Simulation summary

Within transition-state theory on rev-vdW-DF2//r2SCAN+rVV10, the etch step (*Si)2SiF2 + H2O(g) → (*Si)SiF2(OH) + *SiH (H2O breaking the Si-Si back bond; once the site has reacted with 1 HF) on Si(111), with one H on each top Si atom (1.15 nm² cell) (remark: r2SCAN+rVV10 missed its lab check on barriers) is found to have a base-10 logarithm of the forward rate per unoccupied site in s⁻¹, from the gas at 1 Torr, 25 °C of -13.0, a base-10 logarithm of the forward rate per unoccupied site in s⁻¹, from the gas at 1 Torr, 250 °C of -6.4, a base-10 logarithm of the forward rate per unoccupied site in s⁻¹, from the gas at 1 Torr, 600 °C of -2.8, a common logarithm of the elementary-step rate constant in s⁻¹ at 25 °C, referenced to the adsorbed state of -6.5 and a common logarithm of the elementary-step rate constant in s⁻¹ at 250 °C, referenced to the adsorbed state of 0.9.